revPBE0 gives Hg4MgZnSe4Te2 (C222) an energy of mixing from Hg2ZnSe2Te and Hg2MgSe2Te in the I-4m2 structure of -0.905 meV/atom.